Simulation summary

Within r²SCAN, Na3Sr(BO3)2 (P-3m1) is found to have a principal EFG component Vzz at the Sr site of -11.0 ×10²¹ V/m², an EFG asymmetry (Sr) of 0.00, a modulus of the strontium nuclear quadrupole coupling e²Qq/h of 81.4 MHz, a highest ν_NQR(Sr) of 13.6 MHz, a principal EFG component Vzz at the B site of 2.73 ×10²¹ V/m² and an EFG asymmetry (B) of 0.00.

monoclinic sodium nickel oxide was studied in r2SCAN+U, where its principal EFG component Vzz at the Na site equals -1.36 ×10²¹ V/m², its EFG asymmetry (Na) equals 0.63, its modulus of the sodium nuclear quadrupole coupling e²Qq/h equals 3.43 MHz, its highest ν_NQR(Na) equals 1.82 MHz, its principal EFG component Vzz at the Ni site equals -3.47 ×10²¹ V/m² and its EFG asymmetry (Ni) equals 0.41.

Au6SnZn8 (R-3, rhombohedral) was studied in r²SCAN, where its principal EFG component Vzz at the Sn site equals 15.7 ×10²¹ V/m² and its EFG asymmetry (Sn) equals 0.00.

Within r²SCAN, Sc4Pd7Si2 (Pbam) is found to have a principal EFG component Vzz at the Si site of -1.29 ×10²¹ V/m² and an EFG asymmetry (Si) of 0.79.

Within r2SCAN+rVV10, ClF6O2Sb (P2/c, monoclinic) is found to have a principal EFG component Vzz at the Sb site of -2.83 ×10²¹ V/m², an EFG asymmetry (Sb) of 0.01, a modulus of the antimony nuclear quadrupole coupling e²Qq/h of 37.2 MHz, a highest ν_NQR(Sb) of 11.2 MHz, a principal EFG component Vzz at the Cl site of -19.3 ×10²¹ V/m² and an EFG asymmetry (Cl) of 0.21.

Within r²SCAN, Au2MnPt (P4/mmm, tetragonal) is found to have a principal EFG component Vzz at the Mn site of 1.96 ×10²¹ V/m², an EFG asymmetry (Mn) of 0.02, a modulus of the manganese nuclear quadrupole coupling e²Qq/h of 15.6 MHz and a highest ν_NQR(Mn) of 4.69 MHz.

Within r²SCAN, Ac3PN5 (I4/mcm) is found to have a principal EFG component Vzz at the P site of -1.15 ×10²¹ V/m² and an EFG asymmetry (P) of 0.00.

F2HgIn2 (I4/mmm, tetragonal) was studied in r²SCAN, where its principal EFG component Vzz at the In site equals -6.60 ×10²¹ V/m², its EFG asymmetry (In) equals 0.00, its modulus of the indium nuclear quadrupole coupling e²Qq/h equals 123 MHz, its highest ν_NQR(In) equals 20.5 MHz, its principal EFG component Vzz at the F site equals 0.78 ×10²¹ V/m² and its EFG asymmetry (F) equals 0.00.

Hf2LiN4Pr (Cmcm, orthorhombic) was studied in r²SCAN, where its principal EFG component Vzz at the Li site equals 0.036 ×10²¹ V/m², its EFG asymmetry (Li) equals 0.86, its modulus of the lithium nuclear quadrupole coupling e²Qq/h equals 0.035 MHz, its highest ν_NQR(Li) equals 0.020 MHz, its principal EFG component Vzz at the Hf site equals -10.1 ×10²¹ V/m² and its EFG asymmetry (Hf) equals 0.81.

Within r²SCAN, NbSe4Zr2 (C2/m, monoclinic) is found to have a principal EFG component Vzz at the Zr site of -5.55 ×10²¹ V/m², an EFG asymmetry (Zr) of 0.13, a modulus of the zirconium nuclear quadrupole coupling e²Qq/h of 23.6 MHz, a highest ν_NQR(Zr) of 7.06 MHz, a principal EFG component Vzz at the Nb site of -3.43 ×10²¹ V/m² and an EFG asymmetry (Nb) of 0.75.

Within r²SCAN, CaCuN (P42/mmc, tetragonal) is found to have a principal EFG component Vzz at the Ca site of -2.66 ×10²¹ V/m², an EFG asymmetry (Ca) of 0.00, a modulus of the calcium nuclear quadrupole coupling e²Qq/h of 2.63 MHz, a highest ν_NQR(Ca) of 0.563 MHz, a principal EFG component Vzz at the Cu site of -10.6 ×10²¹ V/m² and an EFG asymmetry (Cu) of 0.19.

diboron tetrafluoride (B2F4) (P21/c, monoclinic) was studied in r2SCAN+rVV10, where its principal EFG component Vzz at the B site equals 3.49 ×10²¹ V/m², its EFG asymmetry (B) equals 0.60, its modulus of the boron nuclear quadrupole coupling e²Qq/h equals 3.43 MHz and its highest ν_NQR(B) equals 1.81 MHz.